DFT results

MFM capacitor at V = 0 (film: Pca21 Hf0.5Zr0.5O2 (001), both electrodes: Mo (110)), 8-cation-plane ordered-alloy film, bcc Mo electrodes strained to the film's in-plane lattice, abrupt monodomain model, P referenced to cubic fluorite, top electrode's interfacial plane replaced by Pt, polarization directed toward the top interface
functional: LDA on r2SCAN+rVV10 geometries
remark: not checked against measurements; an electrode reconstructed
normal component of the electric field within the film (negative if directed against the polarisation): 7.5 MV/cm

short-circuited Ir(111)/wurtzite Al0.86B0.14N(0001)/Ir(111) capacitor, 8 cation layers thick, ordered alloy with minority cations in zigzag chains, fcc Ir strained to match the film, abrupt interfaces, single domain
functional: TASK on r2SCAN+rVV10 geometries
remark: not checked against measurements
normal component of the electric field within the film (negative if directed against the polarisation): -4.5 MV/cm

short-circuited Mo(110)/wurtzite Al0.67Sc0.33N(0001)/Mo(110) capacitor, 8 cation planes thick, ordered alloy with zigzag chains of the rarer cation, bcc Mo strained to fit the film, abrupt single-domain model, with Pt in place of the metal of the electrode's first plane at its top interface, polarized toward the top interface
functional: TASK on r2SCAN+rVV10 geometries
remark: not checked against measurements; an electrode reconstructed
normal component of the electric field within the film (negative if directed against the polarisation): 3.7 MV/cm

MFM capacitor at V = 0 (film: Pca21 Hf0.5Zr0.5O2 (111), both electrodes: Ru (0001)), 6 cation planes thick, ordered alloy, hcp Ru strained to fit the film, abrupt single-domain model, polarization counted from cubic fluorite, with Zr in place of all the outermost cations at its top interface, polarized away from the top interface
functional: PBEsol on r2SCAN+rVV10 geometries
remark: not checked against measurements
normal component of the electric field within the film (negative if directed against the polarisation): 1.1 MV/cm

tetragonal KNbO3(001) thin film (space group P4mm) with vanadium (001) top and bottom electrodes shorted together, 16 cation planes thick, ending in NbO2 below and KO above, bcc V strained to fit the film, abrupt single-domain model, polarized away from the top interface, reached by spontaneous reversal from the opposite polarity
functional: LDA on r2SCAN+rVV10 geometries
remark: not checked against measurements; the electrode is strained by up to 5.8%; sensitive to the k-mesh; carriers spilled into the film in r2SCAN+rVV10, so barriers and fields reflect a pinned band edge, not the interface
normal component of the electric field within the film (negative if directed against the polarisation): 0.5 MV/cm

P4mm BaTiO3(001) ferroelectric capacitor with NiO2-terminated LaNiO3(001) top and bottom electrodes in short circuit, single-domain BaO-terminated slab, 17 cation layers thick, cubic perovskite LaNiO3 constrained to the slab's in-plane lattice, abrupt contacts
functional: PBEsol in Quantum ESPRESSO on r2SCAN+rVV10 geometries
remark: not checked against measurements; sensitive to spin; a band edge is near the Fermi level in r2SCAN+rVV10, so carriers may spill into the film
normal component of the electric field within the film (negative if directed against the polarisation): -1.6 MV/cm

a shorted capacitor of polar (Pca21) Hf0.5Zr0.5O2 (001) between W(110) electrodes, 8 cation planes thick, ordered alloy, bcc W strained to fit the film, abrupt single-domain model, polarization counted from cubic fluorite, with Al in place of all the outermost cations and 1/2 O removed for each outermost cation at its top interface, polarized toward the top interface
functional: r2SCAN+rVV10
remark: not checked against measurements
normal component of the electric field within the film (negative if directed against the polarisation): 0.6 MV/cm

polar orthorhombic Hf0.5Zr0.5O2(111) thin film (space group Pca2_1) with rhodium (111) top and bottom electrodes shorted together, 6 cation planes thick, ordered alloy, fcc Rh strained to fit the film, abrupt single-domain model, polarization counted from cubic fluorite, with 1/2 O removed and 1/2 F added for each outermost cation at its top interface, polarized toward the top interface
functional: RPBE on r2SCAN+rVV10 geometries
remark: not checked against measurements
normal component of the electric field within the film (negative if directed against the polarisation): -0.2 MV/cm

ferroelectric Pca2_1 ZrO2(001) film sandwiched between Ti-terminated TiN(111) electrodes under short-circuit conditions, 8 cation planes thick, rock-salt TiN strained to fit the film, abrupt single-domain model, polarization counted from cubic fluorite, with 1 O removed for each outermost cation at its top interface, polarized away from the top interface
functional: RPBE on r2SCAN+rVV10 geometries
remark: not checked against measurements; a band edge is near the Fermi level in r2SCAN+rVV10, so carriers may spill into the film
normal component of the electric field within the film (negative if directed against the polarisation): -4.1 MV/cm

ferroelectric Pca2_1 Hf0.5Zr0.5O2(001) film sandwiched between B-terminated TiB2(0001) electrodes under short-circuit conditions, film thickness 8 cation planes, chemically ordered alloy, AlB2-structured TiB2 strained in-plane to match the film, atomically sharp interfaces, single-domain state, P measured from cubic fluorite
functional: PBEsol on r2SCAN+rVV10 geometries
remark: not checked against measurements
normal component of the electric field within the film (negative if directed against the polarisation): 5.5 MV/cm

ferroelectric Pca2_1 Hf0.5Zr0.5O2(001) film sandwiched between Ti-terminated TiN(111) electrodes under short-circuit conditions, 8 cation planes thick, ordered alloy, rock-salt TiN strained to the film, abrupt single-domain model, polarization relative to cubic fluorite, Pt in place of the metal of the electrode's first plane at the top interface, polarized toward the top interface
functional: TASK on r2SCAN+rVV10 geometries
remark: not checked against measurements; an electrode reconstructed
normal component of the electric field within the film (negative if directed against the polarisation): 10.8 MV/cm

tetragonal PbZr0.5Ti0.5O3(001) thin film (space group P4mm) with nickel (001) top and bottom electrodes shorted together, thickness 17 cation planes, (Zr,Ti)O2 terminal planes, ordered Zr/Ti alloy, electrode fcc Ni matched to the film lattice, ideal abrupt monodomain model
functional: LDA on r2SCAN+rVV10 geometries
remark: not checked against measurements; carriers spilled into the film in r2SCAN+rVV10, so barriers and fields reflect a pinned band edge, not the interface
normal component of the electric field within the film (negative if directed against the polarisation): -4.2 MV/cm

ferroelectric Pca2_1 Hf0.5Zr0.5O2(001) film sandwiched between Ta-terminated TaN(111) electrodes under short-circuit conditions, 8 cation planes thick, ordered alloy, rock-salt TaN strained to fit the film, abrupt single-domain model, polarization counted from cubic fluorite, with 1/2 O added and 1/2 H added for each outermost cation at its top interface, polarized toward the top interface
functional: r2SCAN+rVV10
remark: not checked against measurements; an electrode reconstructed
normal component of the electric field within the film (negative if directed against the polarisation): 1.8 MV/cm

short-circuited LaNiO3(001)/wurtzite GaN(0001)/LaNiO3(001) capacitor with LaO-terminated electrodes, film of 8 cation planes, electrodes of cubic perovskite LaNiO3 strained to match it, single polarization domain
functional: LDA on r2SCAN+rVV10 geometries
remark: not checked against measurements; an electrode reconstructed; an interface reacted
normal component of the electric field within the film (negative if directed against the polarisation): -5.0 MV/cm

MFM capacitor at V = 0 (film: Pca21 HfO2 (001), both electrodes: Pt (111)), 8-cation-layer monodomain film, abrupt interfaces, face-centered cubic platinum strained to match, cubic fluorite as the polarization reference
functional: self-consistent HSE06 on r2SCAN+rVV10 geometries
remark: not checked against measurements; the electrode is strained by up to 6.2%; an electrode reconstructed; a hybrid is unreliable in the metal
normal component of the electric field within the film (negative if directed against the polarisation): 2.8 MV/cm

ferroelectric Pca2_1 ZrO2(001) film sandwiched between N-terminated VN(111) electrodes under short-circuit conditions, NaCl-type VN strained onto a film of 8 cation planes, sharp-interface monodomain model, polarization relative to the cubic CaF₂-type structure
functional: PBEsol on r2SCAN+rVV10 geometries
remark: not checked against measurements; the electrode is strained by up to 5.0%; an electrode reconstructed
normal component of the electric field within the film (negative if directed against the polarisation): 4.7 MV/cm

a shorted capacitor of wurtzite Al0.67Sc0.33N (0001) between Pt(111) electrodes, 8 cation planes thick, ordered alloy with zigzag chains of the rarer cation, fcc Pt strained to fit the film, single domain, with In in place of all the outermost cations at its top interface, polarized toward the top interface
functional: PBEsol on r2SCAN+rVV10 geometries
remark: not checked against measurements; a band edge is near the Fermi level in r2SCAN+rVV10, so carriers may spill into the film
normal component of the electric field within the film (negative if directed against the polarisation): 6.8 MV/cm

short-circuited VN(001)/BaTiO3(001)/VN(001) heterostructure with BaTiO3 in the tetragonal P4mm phase, 16 cation planes thick, ending in TiO2 below and BaO above, rock-salt VN strained to fit the film, abrupt single-domain model, polarized toward the top interface
functional: r2SCAN+rVV10
remark: not checked against measurements; carriers spilled into the film in r2SCAN+rVV10, so barriers and fields reflect a pinned band edge, not the interface
normal component of the electric field within the film (negative if directed against the polarisation): 0.3 MV/cm

short-circuited Ta(110)/wurtzite Ga0.67Sc0.33N(0001)/Ta(110) capacitor, film of 8 cation monolayers, minority cations ordered in zigzag chains, bcc Ta strained in-plane to the film, single-domain
functional: LDA on r2SCAN+rVV10 geometries
remark: not checked against measurements; the electrode is strained by up to 6.4%; an interface reacted; rough, as the potential in the film isn't linear
normal component of the electric field within the film (negative if directed against the polarisation): -0.7 MV/cm

a shorted capacitor of polar (Pca21) Hf0.5Zr0.5O2 (001) on Ti-ended TiN(111) and under Au(111), 8 cation planes thick, ordered alloy, rock-salt TiN and fcc Au strained to fit the film, abrupt single-domain model, polarization counted from cubic fluorite, polarized toward the top interface
functional: TASK on r2SCAN+rVV10 geometries
remark: not checked against measurements; an electrode reconstructed
normal component of the electric field within the film (negative if directed against the polarisation): 13.8 MV/cm

a shorted capacitor of wurtzite Al0.67Sc0.33N (0001) between Ru(0001) electrodes, 8 cation planes thick, ordered alloy with zigzag chains of the rarer cation, hcp Ru strained to fit the film, abrupt single-domain model, with 1/3 N removed for each outermost cation at its top interface, polarized toward the top interface
functional: RPBE on r2SCAN+rVV10 geometries
remark: not checked against measurements
normal component of the electric field within the film (negative if directed against the polarisation): -2.7 MV/cm

wurtzite Ga0.67Sc0.33N(0001) capacitor with Hf(0001) electrodes under short-circuit boundary conditions, 8 cation layers thick, ordered alloy with zigzag minority-cation chains, hcp Hf strained to match the film, single domain
functional: RPBE on r2SCAN+rVV10 geometries
remark: not checked against measurements; an interface reacted; rough, as the potential in the film isn't linear
normal component of the electric field within the film (negative if directed against the polarisation): 2.2 MV/cm

short-circuited MIM structure (insulator: wurtzite Al0.86Sc0.14N(0001), electrodes: MoSi2(110)), 8 cation planes thick, ordered alloy with zigzag chains of the rarer cation, tetragonal MoSi2 strained to fit the film, abrupt single-domain model
functional: r2SCAN+rVV10
remark: not checked against measurements; the electrode is strained by up to 7.5%; an electrode reconstructed
normal component of the electric field within the film (negative if directed against the polarisation): 1.5 MV/cm

a shorted capacitor of tetragonal (P4mm) PbZr0.5Ti0.5O3 (001) between Ru(0001) electrodes, 11 cation planes thick, ending in PbO, ordered alloy, hcp Ru strained to fit the film, single domain
functional: TASK on r2SCAN+rVV10 geometries
remark: not checked against measurements; an interface reacted
normal component of the electric field within the film (negative if directed against the polarisation): 3.3 MV/cm